DFT results

N adsorbed on Pt(111), N coverage 2.1 atoms/nm², lowest-energy site; RPBE on rescaled rev-vdW-DF2 geometries (remark: the same calculation in rev-vdW-DF2 missed its lab check on pure metals); nitrogen adsorption energy ΔE_ads referenced to NH3(g) − 3/2 H2(g) (negative values are exothermic) 1.32 eV
AlCl3 adsorbed on fluorinated α-Al2O3(0001) with 5.1 terminal F and 5.1 bridging F per nm², 0.73 intact molecules per nm²; r2SCAN+rVV10 (remark: not checked against measurements); adsorption energy relative to ½ Al2Cl6 -0.88 eV
Si adsorbed on Ir(111), Si coverage 1.7 atoms/nm², lowest-energy site; r2SCAN+rVV10 on rescaled rev-vdW-DF2 geometries (remark: the same calculation in rev-vdW-DF2 missed its lab check on pure metals); adsorption energy (Si taken from solid Si, negative if exothermic) -1.41 eV
AlCl3 adsorbed on Si0.5Ge0.5(100) with OH on the Si and H on the Ge of each dimer, on alternate sides of the row, 0.82 intact molecules per nm²; HSE06-D3//r2SCAN+rVV10 (remark: not checked against measurements; one random arrangement of the alloy); adsorption energy relative to ½ Al2Cl6 -1.28 eV
clean (10-10)-oriented GaN surface, reaction GaH(g) → GaH* (adsorption of a growth species), surface cell area 1.32 nm²; rev-vdW-DF2//r2SCAN+rVV10 (remark: not checked against measurements); energy change on adsorption ΔE -2.27 eV
AlMe3 adsorbed on bare TiC(100), coverage 0.82 per nm², intact; rev-vdW-DF2 (remark: the same calculation in r2SCAN+rVV10 missed its lab check); adsorption energy referenced to ½ (AlMe3)2 -1.24 eV
one H2 molecule on free-standing monolayer 1H-WSe2 with two Se vacancies, one in each face and as close as they can be; RPBE-D3(0) on r2SCAN+rVV10 geometries (remark: r2SCAN+rVV10 missed its lab check on the few such cases measured; the molecule can also react with the sheet); physisorption binding energy E_b (negative for a bound state) -0.118 eV
atomic H on the ferromagnetic Co(0001) surface, 2.1 H atoms/nm², most stable site; BEEF-vdW on rescaled rev-vdW-DF2 geometries (remark: the same calculation in rev-vdW-DF2 missed its lab check on pure metals); ΔE_ads for ½ H2(g) + * → H* (negative if exothermic) -0.34 eV